With HSE06 hybrid DFT, we obtain for Mo incorporated on the Zn sublattice in wurtzite ZnO (charge +3, spin 1/2, about Cs symmetry, nucleus: Mo with 5 O at 1.79 to 2.16 Å, part of the defect and with the most spin) (remark: transition-metal guests' couplings missed their lab check; the orbital term is left out, and may be large) a smallest-magnitude principal value of the ⁹⁵Mo hyperfine tensor of 55.4 MHz, an intermediate-magnitude principal value of the ⁹⁵Mo hyperfine tensor of 57.5 MHz, a largest-magnitude principal component of the molybdenum-95 hyperfine interaction of 161 MHz and a ⁹⁵Mo Fermi-contact coupling AFC (core-polarization part) of 18.6 MHz.